Calculated properties

Compound  Space group  Method  Remark  Result
BaAgAsS4  I-4  r2SCAN+rVV10  -  formation energy -0.75 eV/atom
Na3PtPu3S8  R-3m  r²SCAN  -  hole mass (in the ab plane) 42 m_e
CuPSe  Pnma  r²SCAN  -  unscreened plasma energy of free electrons 1.55 eV; least unscreened plasma energy over polarisations 1.20 eV; sunlight absorbed by an opaque piece 64 %; daylight through a 10 nm film 40 %; mean interband ε2 from 800 to 2500 nm 6.7
Y2GeSe4  Fd-3m  r2SCAN+rVV10  -  nearest neighbours (Ge–Se) 2.67 Å; nearest neighbours (Y–Se) 2.86 Å
Sc2AsP  P63/mmc  r²SCAN  metallic, and in good metals electrons carry most of the heat  bulk over shear modulus 1.48; longitudinal sound speed 6.72 km/s; transverse sound speed 4.01 km/s; mean sound speed 4.44 km/s; Debye temperature 487 K; minimum lattice thermal conductivity 1.1 W/(m K)
PdBi2  I4/mmm  r2SCAN+rVV10  -  elastic constant (C11) 98.9 GPa; elastic constant (C12) 59.4 GPa; elastic constant (C13) 46.8 GPa; elastic constant (C33) 68.1 GPa; elastic constant (C44) 13.6 GPa; elastic constant (C66) 19.9 GPa
YCo2Ga2  P4/nmm  r²SCAN  -  width of hyperbolic range 0.00 eV; mean interband ε2 from 800 to 2500 nm 45
Ti2IrPd  P4/mmm  r²SCAN  -  interband ε2 (3 eV) 18; interband ε2 (5 eV) 12
WOI3  P42/mnm  r2SCAN+U+rVV10  -  calculated band gap 0.68 eV
RaTcO3  P63/mmc  r²SCAN  -  electron density of states mass 3.3 m_e; effective density of conduction states at 300 K 1.5e+20 per cm³; distance to the next conduction band of its spin 0.15 eV; hole mass 4.3 m_e; hole density of states mass 18 m_e; effective density of valence states at 300 K 1.9e+21 per cm³
PaON  Pnma  r²SCAN  -  electron effective mass 1.70 m_e
SrAgSeBr  R-3m  r2SCAN+rVV10  -  mean Bader basin volume (Ag) 21.8 Å³; mean Bader basin volume (Sr) 19.1 Å³; mean Bader basin volume (Se) 30.6 Å³; mean Bader basin volume (Br) 42.2 Å³
C20H24N2  P-1  r2SCAN+rVV10  -  electron density of states mass 15 m_e; effective density of conduction states at 300 K 1.4e+21 per cm³; distance to the next conduction band 1.58 eV; hole mass 13 m_e; hole density of states mass 14 m_e; effective density of valence states at 300 K 1.3e+21 per cm³
YMg4Pd2  P42/mnm  r²SCAN  -  plasma frequency 4.37 eV; rms Fermi velocity 5.43 ×10⁵ m/s; resistivity times mean free path 15.1 ×10⁻¹⁶ Ω m²; lowest plasma frequency 4.24 eV; highest plasma frequency 4.64 eV; resistivity times mean free path along best axis 15.1 ×10⁻¹⁶ Ω m²
InSnS2  P-1  r2SCAN+rVV10  -  volume 25.4 Å³/atom
CaH2Br2  P-1  r²SCAN  -  nearest neighbours (H–H) 0.75 Å; nearest neighbours (Ca–H) 2.53 Å; nearest neighbours (H–Br) 2.66 Å